DFT results

With optB88-vdW//r²SCAN+rVV10, we obtain for the reaction RuO2(OH)(μ-O)* + H2 → RuHO2(μ-O)* + H2O on methylated amorphous SiO2 (a model of SiOCH), with 2.8 Si-CH3 and 1.4 OH per nm², carrying the product of C-H* + RuO4 → C-(RuO4·H)* (slab cell with a surface area of 1.45 nm²) (remark: not checked against measurements; one patch of a glass that a learned potential made; the slab may have a lower form) an activation barrier (from the adsorbed state) of 1.44 eV, a transition-state energy (relative to the separated reactants) of 1.36 eV and a reaction energy (from the separated reactants to the separated products) of 0.11 eV.